zirconium trisulphide (101) (space group P21/m), S-terminated, with S and ZrS beneath, from the bulk band edges / r2SCAN+rVV10 / electron affinity (EA) 4.6 eV
strontium zinc cobalt oxide Sr3ZnCoO6 (space group C2/c), (001) facet, O-terminated, with SrZn beneath, from the bulk band edges / HSE06 / electron affinity (EA) 2.4 eV
scandium tungsten oxide Sc2WO6 (space group P42/mnm), (110) facet, O-terminated, with 2 O beneath, from the bulk band edges / HSE06 / electron affinity (EA) 4.3 eV
strontium tin selenide Sr4SnSe5 (space group I4), (100) facet, terminated by a half-occupied layer of SnSe, with SrSe beneath, from the bulk band edges / r2SCAN+rVV10 / electron affinity (EA) 2.3 eV
Bi2TeO6 (110) (space group Cmce), terminated by a half-occupied layer of TeO2, with O beneath, from the bulk band edges / r2SCAN / electron affinity (EA) 4.9 eV
rubidium cobalt sulfide Rb2Co3S4 (space group Ibam), (112) facet, terminated by a half-occupied layer of Co, with RbS beneath, from the bulk band edges / HSE06 / electron affinity (EA) 2.3 eV
Zr-Pt-Sn compound ZrPtSn (space group F-43m), (110) facet, ZrPtSn-terminated, with ZrPtSn beneath, from the bulk band edges / HSE06 / electron affinity (EA) 3.4 eV
SrMgB2O5 (001) (space group P21/c), O-terminated, with Sr beneath, from the bulk band edges / HSE06 / electron affinity (EA) 0.4 eV
Rb-Au-Pb compound Rb3AuPb4 (space group Pmmn), (110) facet, terminated by a half-occupied layer of Rb, with Rb and Pb beneath, from the bulk band edges / HSE06 / electron affinity (EA) 1.8 eV
holmium orthoferrite (HoFeO3), (001) facet, terminated by 2 O, with O beneath, from the bulk band edges / r2SCAN+U (remark: 4f levels left out) / electron affinity (EA) 3.3 eV
iron aluminum fluoride FeAlF5 (space group Immm), (110) facet, terminated by a half-occupied layer of F, with F and FeAlF2 beneath, from the bulk band edges / r2SCAN+U / electron affinity (EA) 2.8 eV
Ba4Si3Br2 (010) (space group P21/c), Ba-terminated, with Ba and Ba beneath, from the bulk band edges / HSE06 / electron affinity (EA) 2.3 eV
beryllium arsenide BeAs2 (space group C2/c), (001) facet, BeAs-terminated, with 2 As beneath, from the bulk band edges / HSE06 / electron affinity (EA) 3.8 eV
NiSi3P4 (001) (space group I-42m), terminated by 2 P, with 2 Si beneath, from the bulk band edges / r2SCAN / electron affinity (EA) 4.7 eV
MgMnGe2O6 (110) (space group C2/c), O-terminated, with Mn beneath, from the bulk band edges / HSE06 / electron affinity (EA) 3.8 eV
C4H14F2N2O10P2U2 (space group P-1), (001) surface, ending in H (out of NHF) over NF (out of NHF) and H, from the bulk band edges / HSE06 / electron affinity (EA) 2.8 eV